Calculated properties

compound; system; theory; remark; result
SiH3Cl* → SiH3* + Cl* on Ni/Si-terminated NiSi(111) with 6.9 Cl/nm² preadsorbed; cell cross-section 1.16 nm^2; harmonic transition-state theory on rev-vdW-DF2; "this method missed its lab check on clean surfaces' barriers; the surface itself rearranges; the layer rearranges into a higher form than its reference, and a lower one may exist; DFT didn't follow the whole path"; "log10 k_fwd (s⁻¹) at 200 °C -5.6; log10 k_fwd (s⁻¹) at 300 °C -2.9; log10 k_fwd (s⁻¹) at 400 °C -1.0; log10 of the reactive sticking coefficient at 300 °C, neglecting site blocking by the layer -15.4"
reaction CuI* + Al* → AlI* + Cu* on Al-terminated θ-CuAl2(001) precovered with 15.7 Al per nm²; cell cross-section 1.46 nm^2; harmonic transition-state theory on rev-vdW-DF2; "this method missed its lab check on clean surfaces' barriers; the surface itself rearranges; it may split as it lands; the barrier may be too low, as DFT didn't follow the whole path; DFT didn't follow the whole path"; "log10 of the forward rate constant in site⁻¹ s⁻¹ at 200 °C and unit coverages 8.5; log10 of the forward rate constant in site⁻¹ s⁻¹ at 300 °C and unit coverages 9.2; log10 of the forward rate constant in site⁻¹ s⁻¹ at 400 °C and unit coverages 9.7"
reaction Rh(EtCp)(cod)* → Rh(cyclo[CH2CH2CHCHCH2CHCHCH])(EtCp)* + H* on Rh(211) precovered with 7.9 NH per nm²; 1.78 nm² cell, cod: 1,5-cyclooctadiene; harmonic transition-state theory on rev-vdW-DF2; "this method missed its lab check on clean surfaces' barriers; may be too fast, as any rise to the separated fragments isn't counted"; "log10 k_fwd (s⁻¹) at 200 °C 3.3; log10 k_fwd (s⁻¹) at 300 °C 4.9; log10 k_fwd (s⁻¹) at 400 °C 6.1"
the reaction N2O* → NO* + N* on Ir(111) precovered with 3.1 acac per nm²; 1.61 nm² cell, acac: acetylacetonate; harmonic transition-state theory on optB88-vdW//rev-vdW-DF2; "the same calculation in rev-vdW-DF2 missed its lab check on clean surfaces' barriers; an adsorbed state may be short-lived; the layer has a lower arrangement that the search missed; the barrier may be far too high, as the path may not begin at the reactant's lowest pose; the search may have missed a lower arrangement of the layer"; "log10 k_fwd (s⁻¹) at 200 °C 3.5; log10 k_fwd (s⁻¹) at 300 °C 5.2; log10 k_fwd (s⁻¹) at 400 °C 6.4"
dissociation of adsorbed HCHO into HCO* and H* on Ru(0001) bearing 2.9 trimethylenemethane per nm²; 1.02 nm² cell, tmm: trimethylenemethane; harmonic transition-state theory on RPBE//rev-vdW-DF2; the reactant is unbound in this method, so this means little; "log10 k_fwd (s⁻¹) at 200 °C 11.7; log10 k_fwd (s⁻¹) at 300 °C 12.0; log10 k_fwd (s⁻¹) at 400 °C 12.2"
reaction Mo(N(CH3)2)4* → Mo(CH3NCH2)(N(CH3)2)3* + H* on Si-terminated tetragonal MoSi2(112) precovered with 3.6 N(CH3)2 per nm²; cell cross-section 1.65 nm^2; harmonic transition-state theory on r²SCAN+rVV10//rev-vdW-DF2; "the same calculation in rev-vdW-DF2 missed its lab check on clean surfaces' barriers; may be too fast, as any rise to the separated fragments isn't counted"; "log10 k_fwd (s⁻¹) at 200 °C 3.2; log10 k_fwd (s⁻¹) at 300 °C 4.9; log10 k_fwd (s⁻¹) at 400 °C 6.0; log10 of the reactive sticking coefficient at 300 °C, neglecting site blocking by the layer -7.0"
the reaction AlH3* + NiCl2* → AlH3Cl* + NiCl* on Al-terminated NiAl(100); -; harmonic transition-state theory on rev-vdW-DF2; this method missed its lab check on barriers; "log10 of the forward rate constant in site⁻¹ s⁻¹ at 200 °C and unit coverages 7.7; log10 of the forward rate constant in site⁻¹ s⁻¹ at 300 °C and unit coverages 8.7; log10 of the forward rate constant in site⁻¹ s⁻¹ at 400 °C and unit coverages 9.4; 300 °C reverse rate constant per site at unit coverages, log10(k/s⁻¹) 8.5"
NiHCl* + H* -> NiCl* + H2* step on the Al-terminated Ni2Al3(10-11) slab; -; harmonic transition-state theory on RPBE//rev-vdW-DF2; "the saddle is only one stage's, and another may be higher; DFT didn't follow the whole path"; "log10 of the forward rate constant in site⁻¹ s⁻¹ at 200 °C and unit coverages 4.9; log10 of the forward rate constant in site⁻¹ s⁻¹ at 300 °C and unit coverages 6.4; log10 of the forward rate constant in site⁻¹ s⁻¹ at 400 °C and unit coverages 7.5; 300 °C reverse rate constant per site at unit coverages, log10(k/s⁻¹) 8.5"
the reaction HCOOH* → COOH* + H* on Mo(321) precovered with 7.2 Cl per nm²; 1.11 nm² cell; harmonic transition-state theory on RPBE//rev-vdW-DF2; "the layer rearranges into a higher form than its reference, and a lower one may exist; the barrier may be too high, as the path starts above the reactants' lowest state; the reactant is unbound in this method, so this means little"; "log10 k_fwd (s⁻¹) at 200 °C 10.0; log10 k_fwd (s⁻¹) at 300 °C 10.5; log10 k_fwd (s⁻¹) at 400 °C 10.8"
surface reaction Hf(NH)Br2* + H* ⟶ Hf(NH)Br* + HBr* on the Hf/N-terminated HfN(100) slab; -; harmonic transition-state theory on rev-vdW-DF2; "this method missed its lab check on barriers; freeing the products takes more than this barrier; the path's real top is probably higher; only an estimate, as no saddle converged; a reactant or product has no intact minimum"; "log10 of the forward rate constant in site⁻¹ s⁻¹ at 200 °C and unit coverages -14.6; log10 of the forward rate constant in site⁻¹ s⁻¹ at 300 °C and unit coverages -9.6; log10 of the forward rate constant in site⁻¹ s⁻¹ at 400 °C and unit coverages -6.1"
reaction Zr(MeCp)(CH3)* → Zr(MeCp)* + CH3* on Si-terminated ZrSi2(021) (axes c < a < b); -; harmonic transition-state theory on optB88-vdW//rev-vdW-DF2; the same calculation in rev-vdW-DF2 missed its lab check on barriers; "log10 k_fwd (s⁻¹) at 200 °C 11.0; log10 k_fwd (s⁻¹) at 300 °C 11.4; log10 k_fwd (s⁻¹) at 400 °C 11.7; 300 °C reverse rate constant per site at unit coverages, log10(k/s⁻¹) 1.4"
elementary step Al(CH3)ClI* → AlClI* + CH3* on the Al-terminated D0₂₃-ZrAl3(110) slab; -; harmonic transition-state theory on RPBE//rev-vdW-DF2; -; "log10 k_fwd (s⁻¹) at 200 °C 9.3; log10 k_fwd (s⁻¹) at 300 °C 9.8; log10 k_fwd (s⁻¹) at 400 °C 10.1; 300 °C reverse rate constant per site at unit coverages, log10(k/s⁻¹) 10.2; log10 of the reactive uptake coefficient per gas-surface collision at T = 300 °C 0.0"